DFT results

A neutral Ta vacancy in ZrTaB2 (space group R-3m) (28-atom cell) was studied in GGA-PBE, where its mean radial shift ⟨Δr⟩ of the defect's first neighbours (negative if inward) equals -0.110 Å and its maximum atomic displacement in the host lattice equals 0.116 Å.
Within GGA-PBE, a neutral Ca vacancy in CaMnSi (space group P4/nmm) (24-atom cell) is found to have a mean density of states in a window of roughly ±0.4 eV centred on EF of 0.759 states/eV per atom, a spin polarization around the Fermi energy of -22.89 %, a cell spin magnetic moment of 16.53 μ_B and a largest local magnetic moment (spin contribution) of 2.111 μ_B.
Within GGA-PBE, the (11-20) facet of TaNbP2 (space group #187) (8.2 Å thick) is found to have a work function of 3.8 eV.
Within GGA-PBE, the (010) surface of Be3ZnSTeSe2 (space group Cm) (7.6 Å film) is found to have an E_vac − E_CBM of 4.1 eV.
Within LDA, the (10-10) surface of ZrN (space group P63/mmc) (11.0 Å film) is found to have a γ_surf of 2.6 J/m2.
Within WC, a neutral Ba vacancy (site 1 of 2) in Ba3CaF4Cl4 (space group #107) (24-site supercell) is found to have a calculated widest gap in the density of states around EF of 2.825 eV and a calculated energy of the lowest unoccupied state relative to the highest occupied state of 2.279 eV.
Within AM05, a (10-10) film of PdCrSb2 (≈7 Å thick, Sb → P substitution at the outermost Sb sites) is found to have a net magnetization of 0.7 μB/atom.
A neutral Si vacancy in TaSi2 (space group #153) (27-site supercell) was studied in GGA-PBE, where its mean radial shift ⟨Δr⟩ of the defect's first neighbours (negative if inward) equals -0.021 Å and its maximum atomic displacement in the host lattice equals 0.112 Å.
Mn3Pd3SiGe2 (space group #189) was studied in MACE-MPA-0 (machine-learned potential), where its bulk elastic modulus equals 124 GPa.
Within GGA-PBE, a neutral As vacancy (site 7 of 7) in Ga3Al4As7 (space group #8) (42-site supercell) (remark: doubtful) is found to have a cell spin magnetic moment of 0.333 μ_B and a largest local magnetic moment (spin contribution) of 0.025 μ_B.
The (0001) facet of alpha-Ga2O3 (space group #167) (9.1 Å thick) was studied in PBE0@PBE, where its E_vac − E_CBM equals 3.6 eV. Experiment gives Ga2O3 (C2/m) an electron affinity of 4 eV.
SrIn2 (space group Cmcm) was studied in GGA-PBE, where its a-axis length equals 5.092 Å, its b equals 8.820 Å and its lattice parameter c equals 8.130 Å.
A Ta substitutional on Nb in WNbSi4 (space group #12) (on 1 of 6 sublattice sites) was studied in MACE-MPA-0 (machine-learned potential), where its ΔE_sub equals 0.2 eV.
Within CHGNet 0.3.0+D3(BJ) (machine-learned potential), the (100) facet of Ba5P4 (space group #62) (8.3 Å thick) (remark: doubtful) is found to have a γ_surf of 0.3 J/m2.
Within r2SCAN+rVV10, a sheet of TiSnS4 (space group P2/m) (2 layers) is found to have an E_vac − E_CBM of 6.5 eV.
A Nb substitutional on Hf in 1T-HfSe2 (on 1 of 9 sublattice sites) was studied in GGA-PBE (remark: doubtful: it includes the strain energy of another functional's geometry), where its ΔE_sub equals 2.2 eV.
The (11-20) surface of InGaNAs (space group R3m) (3.7 Å film) was studied in GGA-PBE, where its E_vac − E_CBM equals 3.5 eV.
A neutral B vacancy in InBP2 (space group #160) (28-site supercell) was studied in r²SCAN, where its mean radial shift ⟨Δr⟩ of the defect's first neighbours (negative if inward) equals -0.281 Å and its maximum atomic displacement in the host lattice equals 1.887 Å.
A Ga substitutional on Sn in ZnSnO3 (space group #12) (dopant: Ga, 16.7%) was studied in GGA-PBE, where its cell spin magnetic moment equals 0.999 μ_B and its largest local magnetic moment (spin contribution) equals 0.247 μ_B.
Within MACE-MPA-0 (machine-learned potential), the (11-20) facet of AgAl (space group #187) (7.4 Å thick) is found to have a γ_surf of 0.8 J/m2.
Within HSE03, a neutral S vacancy in a sheet of In2SeS (36-atom cell) is found to have an E_vac − E_CBM of 4.6 eV.
Ti2TaPd3Ge3 (space group #38) was studied in GGA-PBE, where its mean density of states in a window of roughly ±0.4 eV centred on EF equals 0.625 states/eV per atom.
Within r²SCAN, a neutral Li vacancy in Na3LiI4 (space group P-43m) (32-atom cell) is found to have a cell spin magnetic moment of 1 μ_B and a largest local magnetic moment (spin contribution) of 0.126 μ_B.
The (010) facet of PtAuSn8 (space group #21) (17.6 Å thick) was studied in GGA-PBE, where its average nearest-neighbor distance ⟨dNN⟩ equals 2.819 Å, its extent of the slab's atomic coordinates along the surface normal equals 14.54 Å and its separation of the closest pair of atoms equals 2.767 Å.